First-principles data

| compound | case | method | remark | Al-C distance at the transition state (a bond that the reaction breaks) [Å] | lower bound on the transition state's imaginary frequency [cm-1] |
|---|---|---|---|---|---|
| bare Rh(111) | reaction AlMe3 → AlMe2* + Me* (dissociative adsorption), 0.99 nm² cell | r2SCAN+rVV10 | r2SCAN+rVV10's magnetism here may be an artefact | 2.50 | 66 |